Calculated properties

crystal  space group  method  remark  mixing enthalpy with respect to R-3m Sc₂SiTe and R-3m Sc₂SiSe [meV/atom]
ordered Sc₂SiTe₀.₇₅Se₀.₂₅  No. 166  vdW-DF3-opt1  doubtful: it includes the strain energy of another functional's geometry  12.58